DFT results

Task: estimate the hybrid DFT (HSE06) result for tetragonal Li<sub>2</sub>TlGaSe<sub>4</sub> (space group I-42m).
Answer: mean electron effective mass 0.17 m_e

Q: What does DFT (r2SCAN) give for HfTiZr4Si4 (space group P4/m) (+1% biaxial strain in the (001) plane)?
A: The lattice constant a is 7.034 Å, the lattice constant c is 3.699 Å, the density is 6.385 g/cm³, the mean distance to the nearest neighbour is 2.637 Å, the shortest distance from Ti to its first shell of neighbours is 2.768 Å and the longest distance from Ti to its first shell of neighbours is 2.768 Å.

Task: estimate the DFT (r2SCAN) result for tetragonal ordered In<sub>0.5</sub>Ga<sub>0.5</sub>Bi (space group I-42d) (biaxial ε<sub>∥</sub> = +1.2%, (001) plane).
Answer: strain normal to the (001) plane -1.298 %

Task: estimate the MS1 result for Ti2MnPt2CuAl2 (space group P-4m2).
Answer: formation energy -0.86 eV/atom

Task: estimate the PET-OMAD-S (machine-learned potential) result for orthorhombic RhInCu<sub>2</sub> (space group Pmm2).
Answer: shear modulus (Hill average) 51.91 GPa, Young's modulus (Hill average) 138.8 GPa, Poisson's ratio (Hill average) 0.338, longitudinal speed of sound in a polycrystal 4.585 km/s, transverse speed of sound in a polycrystal 2.270 km/s and elastic Debye temperature 313.2 K

Task: estimate the DFT (r2SCAN) result for Zn2HgN6F6 (space group C2/m) (remark: doubtful: it includes the strain energy of another functional's geometry).
Answer: formation energy -1.28 eV/atom

Q: What does hybrid DFT (HSE06) give for monoclinic ordered Y<sub>3</sub>Sc<sub>0.5</sub>Al<sub>0.5</sub>N<sub>4</sub> (space group P2/m)?
A: The theoretical band gap is 1.15 eV.

Task: estimate the GFN1-xTB (tight binding) result for B5NPAs3 (space group Imm2).
Answer: lowest optical phonon at the zone centre (negative if imaginary) -228.1 cm⁻¹

Task: estimate the DFT (LDA) result for tetragonal Mn<sub>7</sub>Pd<sub>9</sub> (space group I4/mmm).
Answer: density of states within about 0.4 eV of the Fermi level 0.474 states/eV per atom, spin polarisation near the Fermi level 13.16 % and largest spin moment on one atom 3.749 μB

Q: What does DFT (r2SCAN) give for FeCu12In3 (space group P4/mmm) (on the lattice of FePt12In3)?
A: The mean distance to the nearest neighbour is 2.665 Å and the mean distance from the Cu site to its 12 nearest neighbours is 2.825 Å.

Measurements on unstrained Mg2Si (cubic, Fm-3m) find a band gap of 0.77 eV.
Task: estimate the PBEsol+D3(BJ) result for beta-dimagnesium silicide (+1.6% [111] uniaxial strain) (remark: doubtful: the gap is so narrow that the bands may be crossed or inverted).
Answer: theoretical band gap 0.13 eV

Q: What does hybrid DFT (HSE06) give for orthorhombic MgSi<sub>2</sub>O<sub>5</sub> (space group Cmcm) (cell parameters taken from MgTi<sub>2</sub>O<sub>5</sub>)?
A: The theoretical band gap is 4.56 eV.

Task: estimate the PET-OMAD-S (machine-learned potential) result for tetragonal Ba<sub>2</sub>Pt<sub>3</sub>CuSn<sub>4</sub> (space group P-4m2) (+4.5% [001] uniaxial strain).
Answer: volume 23.7 Å³/atom

Q: What does DFT (r2SCAN) give for monoclinic ordered Sr<sub>0.5</sub>Ca<sub>0.5</sub>N<sub>2</sub> (space group C2) (external pressure of 2 GPa)?
A: The longest distance from N to its first shell of neighbours is 1.235 Å and the change in volume is -2.624 %.

Q: What does MACE-MPA-0 (machine-learned potential) give for orthorhombic ordered TaPdGe<sub>0.5</sub>Si<sub>0.5</sub> (space group Pmc2<sub>1</sub>) (remark: without LO-TO splitting)?
A: The highest zone-center phonon frequency is 375 cm-1.

Q: What does DFT (PBEsol) give for orthorhombic AlTi<sub>2</sub>C (space group Cmmm)?
A: The reflectance at 589 nm is 54.26 %, the refractive index at 589 nm is 2.884, the extinction coefficient at 589 nm is 3.184, the refractive index at 193 nm is 1.571 and the extinction coefficient at 193 nm is 2.290.

Task: estimate the DFT (r2SCAN) result for monoclinic Nb<sub>3</sub>VPt<sub>4</sub>Si<sub>4</sub> (space group Pm).
Answer: density 11.28 g/cm³, mean distance to the nearest neighbour 2.471 Å, lattice constant a 6.365 Å, lattice constant b 3.844 Å, lattice constant c 7.355 Å and β of the conventional cell 90.17 °

Task: estimate the rev-vdW-DF2 result for triclinic VI<sub>5</sub> (space group P-1) (external pressure of 6 GPa).
Answer: volume 28.6 Å³/atom

Task: estimate the DFT (LDA) result for rhombohedral BiAsSe<sub>3</sub> (space group R3m).
Answer: volume 24.3 Å³/atom

In experiments on ZrNi2Al5 (I4/mmm), a = 4.01 Å (tetragonal).
Q: What does DFT (r2SCAN) give for tetragonal ZrNi<sub>2</sub>Al<sub>5</sub> (space group I4/mmm)?
A: The lattice constant a is 3.996 Å, the lattice constant c is 14.47 Å, the density is 4.939 g/cm³ and the mean distance to the nearest neighbour is 2.502 Å.

Task: estimate the DFT (r2SCAN) result for hexagonal Ta<sub>2</sub>Co<sub>3</sub>Si (space group P6<sub>3</sub>/mmc).
Answer: density 12.56 g/cm³, mean distance to the nearest neighbour 2.461 Å, lattice constant a 4.804 Å, lattice constant c 7.499 Å and mean distance from the Ta site to its 16 nearest neighbours 2.804 Å

Task: estimate the DFT (PBEsol) result for trigonal PdNi<sub>3</sub>Au<sub>3</sub>In<sub>3</sub> (space group P3m1).
Answer: formation energy -0.14 eV/atom

Q: What does PET-OMat-S (machine-learned potential) give for rhombohedral TiTaCo<sub>3</sub>Ni (space group R3m)?
A: The lowest optical phonon at the zone centre (negative if imaginary) is -55.11 cm⁻¹.

Task: estimate the r²SCAN+D3(BJ) result for triclinic PdO<sub>2</sub>F<sub>2</sub> (space group P-1) (biaxial ε<sub>∥</sub> = +2.4%, (100) plane).
Answer: mean electron effective mass 2.02 m_e

Task: estimate the DFT (PBEsol) result for hexagonal CeNiSi (space group P6<sub>3</sub>/mmc).
Answer: density 6.969 g/cm³, mean distance to the nearest neighbour 2.570 Å, lattice constant a 4.068 Å, lattice constant c 7.544 Å and mean distance from the Si site to its 3 nearest neighbours 2.349 Å

Task: estimate the hybrid DFT (HSE06) result for trigonal NaAlTe<sub>2</sub> (space group P-3m1).
Answer: theoretical smallest direct gap 1.834 eV and hole mass (harmonic mean over directions) 0.359 m_e

Q: What does r²SCAN+D3(BJ)-ATM give for rhombohedral SrZnC<sub>2</sub>O<sub>6</sub> (space group R-3)?
A: The hole mass (harmonic mean over directions) is 2.694 m_e.

Q: What does PET-MAD-S 1.6 (machine-learned potential) give for tetragonal Sc<sub>2</sub>PdCu<sub>2</sub> (space group I4/mmm)?
A: The bulk modulus is 99 GPa.

Task: estimate the PET-OMAD-S (machine-learned potential) result for monoclinic ordered Y<sub>2</sub>Sn<sub>0.5</sub>Ge<sub>0.5</sub>Se (space group P2/m).
Answer: lowest optical phonon at the zone centre (negative if imaginary) 74.88 cm⁻¹

Q: What does AK13 give for MgAsP (space group C222) (+0.75% shear strain between [001] and [010])?
A: The theoretical smallest direct gap is 2.108 eV.

Q: What does WC give for TiMnAu6 (space group P4/mmm)?
A: The density of states within about 0.2 eV of the Fermi level is 0.793 states/eV per atom, the spin polarisation near the Fermi level is -0.53 % and the largest spin moment on one atom is 4.011 μB.

Q: What does PBEsol+DMFT give for rhombohedral TiRhCoGe (space group R3m)?
A: The largest lasting moment of a d shell in the paramagnet is 0.966 μB, the largest instantaneous moment of a d shell is 1.557 μB and the mass enhancement of the quasiparticles is 2.653.